DFT results

Within PBE, Nb2NTe2 (R-3m) is found to have a density of 7.34 g cm⁻³, an energy above the lowest-energy combination of other phases of 161 meV per atom, a cohesive energy of the solid of 5.39 eV atom⁻¹ and a density of states at the Fermi level of 0.53 per eV per atom.